| Crystal | System | Theory | Remark | Initial-state Ti 2p binding-energy shift caused by the defect (one atom 1.8 Å from the defect's centre) [eV] | Initial-state Ti 2p binding-energy shift caused by the defect (one atom 1.9 Å from the defect's centre) [eV] | Initial-state Ta 4f binding-energy shift caused by the defect (one atom 2.2 Å from the defect's centre) [eV] | Initial-state O 1s binding-energy shift caused by the defect (one atom 2.3 Å from the defect's centre) [eV] | Initial-state O 1s binding-energy shift caused by the defect (one atom 2.5 Å from the defect's centre, the lower in value of 2 sorts there) [eV] | Initial-state O 1s binding-energy shift caused by the defect (one atom 2.5 Å from the defect's centre, the higher in value of 2 sorts there) [eV] |
|---|---|---|---|---|---|---|---|---|---|
| amorphous Ta2O5 between TiN(001) electrodes with 5.2 more O per nm² | interstitial O (1.8 Å into the amorphous Ta2O5 from the electrode's outer plane; nearest its centre are O at 0.0 Å, Ti at 1.8 Å and Ti at 1.9 Å) in a stack | PBEsol on r²SCAN geometries | atoms' shifts narrowly missed their lab check; one small model of the interface; includes a wider rearrangement of the stack | 0.59 | 0.16 | 0.03 | 0.17 | -0.42 | 0.10 |